HSE06 predicts that the (11-20) surface of In5NP3As (space group R3m) (4.1 Å film) has an electron affinity of 3.45 eV.